Computed values

We ran r²SCAN on a (001)-oriented surface of Mg$_8$In$_3$ (C2/m, No. 12) (film thickness 11.1 Å) and found that its density of states within about 0.2 eV of the Fermi level is 0.484 states/eV per atom. When the (101) surface of Y3Pd2Al (P4/mmm) (9.9 Å film) is calculated with WC, the density of states within about 0.2 eV of the Fermi level is 0.572 states/eV per atom. When RhPt$_5$Pd$_4$ (P4/mmm, No. 123) is calculated with mBEEF, the density of states within about 0.2 eV of the Fermi level is 1.725 states/eV per atom. We ran HSE06 on a (100)-oriented film of Sc$_2$Ni$_6$Si (~8 Å thick, indexed on the ordered crystal's axes, outermost Ni replaced by Pt) and found that its density of states within about 0.2 eV of the Fermi level is 0.395 states/eV per atom. We ran optPBE-vdW on a (100)-oriented surface of ZrNb$_2$VN$_4$ (Imm2, No. 44) (film thickness 7.4 Å) and found that its density of states within about 0.2 eV of the Fermi level is 0.654 states/eV per atom. We ran TM on Ta2WC3 (I4/mmm) and found that its density of states within about 0.2 eV of the Fermi level is 0.377 states/eV per atom. When CeNiSb$_2$ (P4/nmm, No. 129) is calculated with GGA-PBEsol, the density of states within about 0.2 eV of the Fermi level is 1.215 states/eV per atom. When a (111)-oriented surface of Sc$_6$Ga$_2$N (Fm-3m, No. 225) (film thickness 15.0 Å) is calculated with HSE06, the density of states within about 0.2 eV of the Fermi level is 0.642 states/eV per atom. When a (110)-oriented surface of MgZrRuRh (F-43m, No. 216) (film thickness 6.7 Å) is calculated with r²SCAN+D3(BJ)-ATM, the density of states within about 0.2 eV of the Fermi level is 0.680 states/eV per atom. When a (001)-oriented surface of RhNi$_4$ (I4/mmm, No. 139) (film thickness 8.7 Å) is calculated with r²SCAN+rVV10, the density of states within about 0.2 eV of the Fermi level is 1.285 states/eV per atom, the spin polarisation near the Fermi level is -69.26 % and the largest spin moment on one atom is 0.877 μB. When MgNiN (P4/mmm) is calculated with r²SCAN, the density of states within about 0.2 eV of the Fermi level is 0.415 states/eV per atom, the mean Fermi velocity is 4.210 10⁵ m/s, the spin polarisation near the Fermi level is -20.95 %, the shear modulus (Hill average) is 74.08 GPa, the Young's modulus (Hill average) is 188.3 GPa and the elastic constant C11 is 194.1 GPa. When a sheet of NbWTe4 (Cm, no. 8) (2L) is calculated with r²SCAN+rVV10, the density of states within about 0.2 eV of the Fermi level is 0.496 states/eV per atom.